First-principles data

HSE06 on r2SCAN+rVV10 geometries run on a free-standing (001) film of 2 cation layers cut from tetragonal (P42/nmc) Hf0.5Zr0.5O2, indexed on a 3.6 × 3.6 × 5.2 Å cell, Hf and Zr in alternate planes, with 2 H2O taken up on each face per 26 Å² cell (remark: not checked against measurements; it may have no barrier to the lower form; the bare film was held to its symmetry; sensitive to the arrangement of H; only metastable) finished: change in ionisation energy from the bare film (from the bulk band edge, mean of both faces) = -1.80 eV
HSE06 on r2SCAN+rVV10 geometries run on unsupported (001) nanosheet comprising 3 cationic layers of orthorhombic Pca21-ZrO2, c as polar axis, positive polar surface functionalized with OH⁻ and negative one with H⁺, areal density 1 per 27 Å² each (remark: not checked against measurements; the bare film is only metastable; sensitive to the arrangement of H) finished: change in ionisation energy from the bare film (from the bulk band edge, mean of both faces) = -0.42 eV